First-principles data

BaAuIn5 (space group P4/mmm) / AM05 / volume: 26.6 Å³/atom
Pd3Se2 (space group R32), at 7.5 GPa / r²SCAN / volume: 17.7 Å³/atom
BaSr3Ni4Si4 (space group I4mm), biaxially strained by +1.5% in the (100) plane / PET-OMAD-S (machine-learned potential) / energy relative to the unstrained cell: 11.68 meV/atom / mean in-plane stress, positive in tension: 0.349 GPa
BeCd3Se4 (space group P-43m) / PBEsol / birefringence (extraordinary less ordinary index): 0.000
PtPd2Cu (space group Cmmm) / HSE06 / formation energy: -0.16 eV/atom
CsSnP (space group R3m) / PBEsol+D3 / volume: 31.5 Å³/atom
LiCa2PO (space group P4/mmm) / PBEsol / bulk modulus: 72 GPa
Cu3P2 (space group P-4m2) / PBEsol / density of states within about 0.2 eV of the Fermi level: 0.387 states/eV per atom / Drude plasma energy (mean over directions): 7.076 eV / Drude plasma energy (in the basal plane): 7.894 eV / Drude plasma energy (along c): 5.057 eV / resistivity times mean free path, ρλ (mean over directions): 8.250 10⁻¹⁶ Ω m² / resistivity times mean free path, ρλ (in the basal plane): 6.776 10⁻¹⁶ Ω m²